diamond cubic silicon [Fd-3m], tantalum interstitial defect, charge +1, spin 1, about C3v symmetry, nucleus: Si with 4 Si at 2.34 to 2.46 Å and 1 Ta at 2.81 Å, 2.81 Å from the atom with the most spin, mean of 3 alike / PBEsol on HSE06 geometries (remark: the ground state is unsure; sensitive to the k-mesh) / Voronoi atomic spin population ρ 0.049 electrons